## orthorhombic CsPbSnBr5 [Fmmm]
DFT-LDA results
incompressibility: 22 GPa

## rhombohedral Ag3AsO3 [R3c], +2% biaxial (0001) strain at constant perpendicular cell length
DFT (PBEsol) results
remark: doubtful: the k-points may have missed a band edge, or a crossing of bands
average electron effective mass: 1.30 m_0

## In4S3Se3 [P2/m]
HSE06+D3(BJ)-ATM results
theoretical band gap: 0.88 eV

## rhombohedral MgZnO2 [R-3m], under biaxial strain of -4.5% in the (0001) plane
PBEsol+U results
remark: without LO-TO splitting
ω_max(Γ): 580 cm⁻¹